Calculated properties

- Ti10O13 (C2/m): DFT-r2SCAN net magnetic moment μ 0.00 μB/atom
- Hg2CdSe3 (Cc): DFT-r2SCAN net magnetic moment μ 0.00 μB/atom